Relaxed structures from a DFT study of Re on Ga's site in Ga3AlP4 (P-43m)

They can include metastable forms and reference structures, such as a clean host or a free molecule. Learned potentials proposed many of the starting structures, and made any amorphous part.

A periodic cell (Al6Ga17P24Re, charge -1, net moment 1 μB), relaxed in DD-RSH-CAM with forces of up to 0.12 eV/Å left:
48
Lattice="-5.4595 -5.4595 5.4595 -5.4595 5.4595 5.4595 -5.4595 0 -10.9189" pbc="T T T"
P -6.804 -1.33 -9.542
Ga -8.174 0.03 -8.155
P -9.548 -1.35 -6.811
P -6.833 1.428 -6.785
Ga -8.152 -2.722 -5.48
Al -5.466 0.034 -5.452
Al -10.894 -5.421 -5.444
Al -10.912 -0.022 -5.417
Ga -8.205 2.739 -5.421
P -9.534 -4.018 -4.107
P -6.807 -1.35 -4.095
P -9.561 1.361 -4.069
P -12.19 -1.43 -4.019
Re -10.917 -2.821 -2.717
Ga -5.453 -2.723 -2.726
Ga -13.607 -0.029 -2.738
Ga -8.206 -0.029 -2.707
Ga -2.718 0.012 -2.721
Ga -10.908 2.737 -2.719
P -9.627 -1.432 -1.431
P -12.254 1.36 -1.371
P -6.819 1.371 -1.367
P -9.554 4.132 -1.358
P -4.09 -1.352 -1.348
P -15.01 -1.346 -1.342
Ga -8.203 -2.7 -0.024
Al -10.901 -0.025 -0.027
Al -5.457 0.019 0.008
Ga -8.187 2.747 -0.006
P -9.538 -4.084 1.367
P -6.824 -1.352 1.361
P -12.268 -1.346 1.372
P -9.555 1.365 1.354
P -4.09 1.369 1.367
P -6.807 4.108 1.364
Ga -10.904 -2.716 2.735
Ga -5.45 -2.716 2.738
Ga -13.647 0.035 2.711
Ga -8.177 0.021 2.737
Ga -5.444 2.74 2.745
P -6.818 -4.081 4.107
P -9.533 -1.351 4.113
P -12.268 1.368 4.112
P -6.8 1.365 4.122
Ga -8.155 -2.7 5.496
Al -10.899 0.018 5.468
Ga -8.169 2.748 5.48
P -9.535 1.369 6.841

A periodic cell (Al6Ga17P24Re, charge -2, net moment 2 μB), relaxed in DD-RSH-CAM with forces of up to 0.11 eV/Å left:
48
Lattice="-5.4595 -5.4595 5.4595 -5.4595 5.4595 5.4595 -5.4595 0 -10.9189" pbc="T T T"
P -6.811 -1.333 -9.538
Ga -8.173 0.043 -8.141
P -9.534 -1.368 -6.805
P -6.81 1.442 -6.828
P -9.568 4.104 -6.8
Ga -8.161 -2.771 -5.465
Al -5.484 0.044 -5.484
Ga -8.212 2.691 -5.453
Al -10.89 -5.409 -5.425
Al -10.934 -0.058 -5.424
P -9.57 -4 -4.076
P -12.262 -1.458 -4.087
P -6.805 -1.362 -4.114
P -9.571 1.323 -4.077
Re -10.93 -2.741 -2.728
Ga -5.462 -2.729 -2.734
Ga -8.211 -0.065 -2.703
Ga -2.728 0.005 -2.73
Ga -10.915 2.713 -2.729
P -9.573 -1.471 -1.386
P -4.098 -1.357 -1.351
P -12.259 1.325 -1.383
P -6.824 1.366 -1.38
P -9.562 4.128 -1.377
Ga -8.176 -2.707 0.006
Al -10.893 -0.061 -0.041
Al -5.466 0.017 0.007
Ga -8.201 2.743 -0.025
P -12.299 -1.362 1.344
P -9.566 1.36 1.341
P -9.548 -4.098 1.358
P -6.802 -1.349 1.39
P -4.098 1.365 1.358
P -6.818 4.101 1.351
Ga -10.928 -2.718 2.702
Ga -13.663 0.048 2.682
Ga -8.186 0.025 2.731
Ga -5.451 2.737 2.735
Ga -5.446 -2.721 2.754
P -6.825 -4.098 4.102
P -9.574 -1.349 4.071
P -12.275 1.363 4.105
P -6.805 1.364 4.117
Ga -8.198 -2.708 5.45
Al -10.909 0.016 5.455
Ga -8.171 2.746 5.481
P -9.548 1.367 6.836
Ga -8.162 -0.06 8.16

A periodic cell (Al6Ga17P24Re, charge +4), relaxed in DD-RSH-CAM:
48
Lattice="-5.4595 -5.4595 5.4595 -5.4595 5.4595 5.4595 -5.4595 0 -10.9189" pbc="T T T"
P -6.734 1.452 -6.896
Ga -8.115 -2.632 -5.533
Al -10.871 0.03 -5.495
Al -5.365 -0.028 -5.422
Ga -8.249 2.826 -5.395
P -6.795 -1.356 -4.104
P -9.549 1.348 -4.102
P -12.272 4.074 -4.101
P -9.649 -3.998 -4.014
P -12.234 -1.415 -4.024
Ga -8.112 0.051 -2.792
Re -10.919 -2.699 -2.723
Ga -2.724 -0.026 -2.73
Ga -10.911 2.733 -2.735
Ga -5.46 2.721 -2.695
P -9.605 -1.407 -1.421
P -4.088 -1.365 -1.366
P -12.28 1.357 -1.362
P -9.559 4.074 -1.36
P -6.815 1.349 -1.338
Al -10.964 0.033 0.037
Al -5.446 -0.019 -0.011
Al -0.089 -0.024 -0.04
Ga -8.173 2.713 0.019
Ga -8.117 -2.8 0.056
P -9.558 -4.073 1.38
P -12.267 -1.356 1.379
P -6.813 -1.346 1.35
P -9.529 1.334 1.351
P -4.119 1.378 1.383
P -6.824 4.093 1.364
Ga -2.78 -0.06 2.631
Ga -5.454 -2.735 2.692
Ga -8.188 -0.029 2.731
Ga -10.867 2.721 2.711
Ga -5.505 2.717 2.746
Ga -13.589 -0.056 2.832
P -6.815 -4.069 4.078
P -4.109 -1.359 4.088
P -9.564 -1.347 4.108
P -6.843 1.333 4.111
P -12.25 1.383 4.079
P -4.127 4.104 4.106
Ga -8.263 -2.803 5.396
Ga -8.203 2.713 5.439
Al -10.932 -0.017 5.467
P -9.56 1.35 6.797
Ga -8.266 0.054 8.254

A periodic cell (Al6Ga17P24Re, charge -4), relaxed in DD-RSH-CAM with forces of up to 0.17 eV/Å left:
48
Lattice="-5.4595 -5.4595 5.4595 -5.4595 5.4595 5.4595 -5.4595 0 -10.9189" pbc="T T T"
P -6.804 -1.308 -9.535
Ga -8.178 0.071 -8.137
P -9.522 -1.374 -6.801
P -6.828 1.466 -6.818
P -9.558 4.11 -6.79
Ga -8.132 -2.8 -5.491
Al -5.473 0.079 -5.498
Al -10.889 -5.374 -5.429
Al -10.937 -0.083 -5.415
Ga -8.229 2.66 -5.447
P -9.543 -3.973 -4.108
P -12.217 -1.51 -4.068
P -6.802 -1.357 -4.145
P -9.577 1.294 -4.065
Ga -5.46 -2.712 -2.759
Re -10.92 -2.811 -2.731
Ga -8.207 -0.093 -2.69
Ga -2.725 0.018 -2.739
Ga -10.91 2.699 -2.741
P -6.809 -4.076 -1.367
P -9.598 -1.511 -1.419
P -4.108 -1.33 -1.36
P -12.239 1.297 -1.414
P -6.823 1.399 -1.388
P -9.559 4.152 -1.4
Al -10.876 -0.081 -0.066
Ga -8.174 -2.675 -0.013
Al -5.467 0.047 0
Ga -8.195 2.79 -0.039
P -12.299 -1.367 1.319
P -9.557 1.382 1.311
P -4.092 1.385 1.349
P -6.8 4.131 1.346
P -9.539 -4.071 1.351
P -6.795 -1.306 1.393
Ga -10.922 -2.686 2.696
Ga -5.44 -2.695 2.743
Ga -13.647 0.074 2.657
Ga -8.177 0.073 2.724
Ga -5.439 2.753 2.74
P -6.823 -4.076 4.087
P -9.568 -1.304 4.053
P -6.794 1.385 4.131
Ga -8.183 -2.678 5.449
Al -10.899 0.046 5.441
Ga -8.162 2.789 5.476
P -9.535 1.396 6.822
Ga -8.147 -0.087 8.126

A periodic cell (Al6Ga17P24Re, charge -3, net moment 3 μB), relaxed in DD-RSH-CAM with forces of up to 0.11 eV/Å left:
48
Lattice="-5.4595 -5.4595 5.4595 -5.4595 5.4595 5.4595 -5.4595 0 -10.9189" pbc="T T T"
P -6.814 -1.343 -9.54
Ga -8.175 0.007 -8.115
P -6.789 1.401 -6.858
P -9.572 -1.381 -6.782
Al -5.501 0.023 -5.491
Ga -8.172 2.676 -5.494
Al -10.875 -5.435 -5.424
Ga -8.198 -2.782 -5.427
Al -10.948 -0.036 -5.407
P -9.58 -4.059 -4.062
P -6.823 -1.364 -4.095
P -9.559 1.345 -4.092
P -12.236 -1.416 -4.047
Re -10.917 -2.752 -2.732
Ga -5.476 -2.727 -2.724
Ga -8.219 -0.034 -2.694
Ga -2.729 0.011 -2.73
Ga -10.917 2.703 -2.731
P -15.011 -1.363 -1.361
P -9.599 -1.419 -1.414
P -12.271 1.344 -1.369
P -6.803 1.383 -1.371
P -9.563 4.115 -1.378
P -4.1 -1.355 -1.349
Al -10.883 -0.037 -0.051
Ga -8.215 -2.687 -0.039
Al -5.458 0.022 0.013
Ga -8.202 2.744 -0.021
P -9.549 -4.104 1.34
P -12.261 -1.382 1.325
P -6.819 -1.348 1.375
P -9.568 1.374 1.36
P -4.076 1.353 1.364
P -6.816 4.103 1.354
Ga -10.903 -2.718 2.701
Ga -13.657 0.006 2.659
Ga -8.186 0.031 2.733
Ga -5.435 2.732 2.723
Ga -5.473 -2.718 2.759
P -6.826 -4.106 4.118
P -9.559 -1.348 4.087
P -12.295 1.356 4.094
P -6.803 1.377 4.102
Al -10.921 0.022 5.447
Ga -8.156 -2.687 5.494
Ga -8.174 2.743 5.482
P -9.576 1.383 6.83
Ga -8.157 -0.031 8.152

A periodic cell (Al6Ga17P24Re, charge +3, net moment 1 μB), relaxed in DD-RSH-CAM:
48
Lattice="-5.4595 -5.4595 5.4595 -5.4595 5.4595 5.4595 -5.4595 0 -10.9189" pbc="T T T"
P -6.733 1.393 -6.883
Ga -8.124 -2.659 -5.515
Al -10.874 0.019 -5.496
Al -5.376 -0.014 -5.444
Ga -8.229 2.802 -5.418
P -6.784 -1.363 -4.114
P -9.543 1.342 -4.106
P -9.644 -4.057 -4.031
P -12.211 -1.397 -4.045
Ga -8.12 0.025 -2.789
Re -10.916 -2.716 -2.725
Ga -2.721 -0.016 -2.735
Ga -10.906 2.737 -2.739
Ga -5.451 2.721 -2.707
P -9.609 -1.395 -1.417
P -4.084 -1.364 -1.367
P -12.272 1.349 -1.363
P -6.815 1.345 -1.355
P -9.543 4.079 -1.366
Ga -8.124 -2.801 0.037
Al -10.945 0.021 0.03
Al -5.447 -0.015 -0.015
Al -0.069 -0.01 -0.024
Ga -8.165 2.715 0.01
P -6.811 -1.354 1.343
P -9.53 1.34 1.349
P -9.55 -4.083 1.374
P -12.263 -1.36 1.37
P -4.12 1.366 1.372
P -6.815 4.094 1.359
Ga -5.449 -2.738 2.697
Ga -8.18 -0.022 2.726
Ga -2.76 -0.035 2.654
Ga -10.869 2.724 2.713
Ga -5.488 2.724 2.737
Ga -13.599 -0.03 2.799
P -6.813 -4.081 4.076
P -9.551 -1.353 4.107
P -4.099 -1.366 4.087
P -6.826 1.339 4.103
P -12.239 1.37 4.08
P -4.122 4.102 4.109
Ga -8.242 -2.801 5.41
Ga -8.196 2.713 5.439
Al -10.917 -0.015 5.465
P -9.547 1.346 6.805
P -6.816 4.079 6.816
Ga -8.241 0.026 8.241

A periodic cell (Al6Ga17P24Re, charge -2), relaxed in DD-RSH-CAM with forces of up to 0.23 eV/Å left:
48
Lattice="-5.4595 -5.4595 5.4595 -5.4595 5.4595 5.4595 -5.4595 0 -10.9189" pbc="T T T"
P -6.804 -1.34 -9.558
P -6.95 1.286 -6.686
Ga -8.183 -2.76 -5.461
Al -10.88 -5.391 -5.422
Al -10.913 -0.021 -5.422
Al -5.459 -0.01 -5.439
Ga -8.212 2.782 -5.432
P -6.819 -1.374 -4.088
P -9.555 1.373 -4.085
P -9.609 -3.947 -4.04
P -12.114 -1.455 -4.011
Ga -13.577 -0.052 -2.784
Ga -8.221 -0.034 -2.705
Ga -2.728 0.016 -2.737
Ga -10.918 2.718 -2.72
Re -11.067 -2.93 -2.597
P -9.657 -1.476 -1.517
P -4.094 -1.363 -1.364
P -15.018 -1.315 -1.357
P -12.265 1.344 -1.377
P -6.804 1.379 -1.387
P -9.552 4.12 -1.37
Ga -8.231 -2.682 -0.074
Al -10.877 -0.055 -0.08
Al -5.45 0.027 -0.007
Ga -8.186 2.738 -0.023
P -9.544 -4.082 1.343
P -6.825 -1.357 1.33
P -9.563 1.352 1.331
P -6.81 4.109 1.347
P -12.263 -1.329 1.361
P -4.081 1.378 1.356
Ga -10.896 -2.71 2.721
Ga -5.464 -2.733 2.725
Ga -8.168 0.027 2.71
Ga -2.751 -0.018 2.732
Ga -13.683 0.055 2.673
Ga -10.928 2.712 2.726
Ga -5.44 2.748 2.733
P -6.83 -4.09 4.101
P -4.113 -1.38 4.103
P -9.517 -1.345 4.099
P -12.281 1.351 4.105
P -6.792 1.367 4.097
Ga -8.123 -2.669 5.506
Al -10.898 0.016 5.45
Ga -8.167 2.741 5.46
P -9.534 1.363 6.824

A periodic cell (Al6Ga17P24Re, charge -1, atomic moments summing to 0.6 μB), relaxed in r2SCAN with forces of up to 0.14 eV/Å left:
48
Lattice="-5.4595 -5.4595 5.4595 -5.4595 5.4595 5.4595 -5.4595 0 -10.9189" pbc="T T T"
P -6.889 1.373 -6.781
Ga -8.185 -2.738 -5.479
Al -5.474 0.012 -5.462
Al -10.922 -0.007 -5.437
Ga -8.226 2.745 -5.436
P -9.581 -4.011 -4.091
P -6.821 -1.372 -4.109
P -9.571 1.371 -4.077
P -12.214 -1.417 -4.049
Re -10.968 -2.809 -2.699
Ga -8.204 -0.023 -2.735
Ga -2.739 0.02 -2.735
Ga -10.93 2.733 -2.728
P -9.616 -1.421 -1.456
P -4.104 -1.358 -1.375
P -12.284 1.364 -1.385
P -6.831 1.378 -1.387
P -9.561 4.121 -1.382
Ga -8.203 -2.706 -0.048
Al -10.914 -0.012 -0.045
Al -5.464 0.024 -0.012
Ga -8.192 2.753 -0.027
P -9.55 -4.076 1.343
P -6.838 -1.351 1.342
P -9.549 1.367 1.335
P -12.282 -1.348 1.352
P -1.375 -1.343 1.372
P -4.109 1.38 1.364
P -6.829 4.115 1.357
Ga -10.919 -2.72 2.713
Ga -5.476 -2.726 2.724
Ga -13.662 0.031 2.686
Ga -8.188 0.015 2.719
Ga -2.76 0.005 2.747
Ga -10.92 2.724 2.712
Ga -5.47 2.747 2.734
P -6.85 -4.078 4.093
P -4.118 -1.369 4.099
P -9.553 -1.35 4.084
P -12.278 1.365 4.086
P -6.823 1.372 4.098
Al -5.467 -5.429 5.466
Ga -8.185 -2.696 5.477
Al -10.917 0.017 5.453
Ga -8.186 2.742 5.465
P -9.552 1.372 6.827
Ga -8.175 -0.022 8.17
P -9.566 -1.348 9.563
